Q: What does r2SCAN give for MgSbTe<sub>2</sub>Br (space group C2/m)?
A: The volumetric mass density is 4.966 g/cm³, the mean nearest-neighbour distance is 2.817 angstrom, the cell length a is 14.34 angstrom, the b-axis lattice constant is 4.154 angstrom, the c lattice constant is 10.82 angstrom and the angle between the a and c axes of the conventional cell is 93.52 deg.

Q: What does vdW-DF2 give for Sc2ZnSb4 (space group P-4m2) (-1.6% biaxial strain in the (001) plane) (remark: doubtful: the k-mesh, or the interpolation on it, may be too coarse)?
A: The DOS near E<sub>F</sub> (about ±0.2 eV) is 0.364 states/eV per atom.

Q: What does HSE06 give for SnCu<sub>4</sub>Mg<sub>3</sub> (space group I4/mmm)?
A: The formation energy from the elements is -0.1 eV per atom.

Q: What does PBEsol give for FeMnGe<sub>2</sub> (space group P4/mmm) (-0.75% (100) biaxial strain)?
A: The DOS near E<sub>F</sub> (about ±0.2 eV) is 0.720 states/eV per atom, the mean Fermi velocity ⟨v<sub>F</sub>⟩ is 3.107 10⁵ m/s, the DOS spin polarization near E<sub>F</sub> is -38.28 %, the largest local magnetic moment (spin contribution) is 0.743 Bohr magnetons, the strain energy E<sub>s</sub> is 1.468 meV per atom and the half-trace of the in-plane stress tensor (compression negative) is -2.605 GPa.

Q: What does PBEsol+DMFT give for Al<sub>5</sub>FeMn<sub>4</sub> (space group P4/mmm)?
A: The largest local d moment surviving at long times in the paramagnet is 2.243 Bohr magnetons and the largest instantaneous d-shell moment m<sub>inst</sub> is 2.746 Bohr magnetons.

Q: What does DD-PBE0 give for C<sub>20</sub>H<sub>17</sub>N<sub>3</sub>O<sub>3</sub> (space group P1) (under 1.5 GPa pressure)?
A: The computed bandgap is 5.2 eV.

Q: What does MEAM (force field) give for hcp Pd (space group P6<sub>3</sub>/mmc) (remark: without LO-TO splitting)?
A: The top zone-centre optical mode is 191 cm⁻¹.

Q: What does PET-OMat-S (machine-learned potential) give for NdNb2Al4 (space group I4/mmm)?
A: The formation energy from the elements is -0.4 eV per atom.

Q: What does PBEsol give for NiCo<sub>3</sub>Lu<sub>2</sub>Si<sub>4</sub> (space group Ibam) (Ibam ordering, 25% unlike pairs)?
A: The DOS near E<sub>F</sub> (about ±0.4 eV) is 0.614 states/eV per atom and the ΔE relative to the C222 configuration is -3.379 meV per atom.

Q: What does SevenNet-0 (machine-learned potential) give for NbScCa<sub>2</sub>O<sub>6</sub> (space group Fm-3m)?
A: The formation energy from the elements is -3.0 eV per atom.

Q: What does PET-OMat-S (machine-learned potential) give for U2N3 (space group P-3m1)?
A: The formation energy from the elements is -1.5 eV per atom.
In the lab, U2N3 (Ia-3) shows a formation enthalpy of -169.4 kcal/mol (298 K, dissociation pressure).

Q: What does PBEsol give for BaSrZn4O6 (space group C2/m)?
A: The electron band mass is 0.30 mₑ.

Task: estimate the PBEsol result for Co<sub>2</sub>W<sub>4</sub>Nb<sub>5</sub>Ta (space group I4mm).
Answer: atomic volume 16 Å³/atom

Task: estimate the MS2 result for Pd<sub>2</sub>Ge (space group P6<sub>3</sub>/mmc) (remark: doubtful: it includes the strain energy of another functional's geometry).
Answer: formation energy from the elements -0.5 eV per atom

Q: What does PBEsol give for Cu2SnTe3 (space group Cc) (P1 order)?
A: The atomic volume is 28 Å³/atom.

Q: What does MACE-MPA-0+D3(BJ) (machine-learned potential) give for NbOBr<sub>2</sub> (space group C2/m)?
A: The formation energy from the elements is -1.8 eV per atom.